NiTi5Sb2 in I4/mcm, #140
functional: DFT (PBEsol)
heat of formation: -0.51 eV atom⁻¹

MoTi2As5 in C2/m, #12, NSP calculation
functional: r2SCAN+rVV10
heat of formation: -0.52 eV atom⁻¹

CuAs2 in P21/c
functional: hybrid DFT (HSE06)
heat of formation: -0.04 eV atom⁻¹

tetragonal double perovskite TaYBa2O6
functional: DFT (r2SCAN)
heat of formation: -3.48 eV atom⁻¹

ordered Mg0.5Cd0.5Se in Pna2_1, #33
functional: r2SCAN+rVV10
heat of formation: -1.09 eV atom⁻¹

CaFeRuO4 in Pmc21
functional: r2SCAN+U
heat of formation: -1.96 eV atom⁻¹

Zn2Tc3W7Hf4 in P4/mmm, #123
functional: DFT (r2SCAN)
heat of formation: -0.20 eV atom⁻¹

Pt2Rh3O7 in P3
functional: DFT (r2SCAN)
heat of formation: -0.70 eV atom⁻¹

Y2Sr2O5 in P-3m1, #164
functional: DFT (r2SCAN)
heat of formation: -3.32 eV atom⁻¹

orthorhombic WSnO4
functional: hybrid DFT (HSE06)
heat of formation: -1.83 eV atom⁻¹
experiment: WSnO4 (phase not stated): formation enthalpy = -1163 kJ/mol (298 K)

NbTeF2 in P4/mmm, #123
functional: r2SCAN+rVV10
heat of formation: -2.12 eV atom⁻¹

Mn2Ga in I4/mmm
functional: DFT (r2SCAN)
heat of formation: -0.14 eV atom⁻¹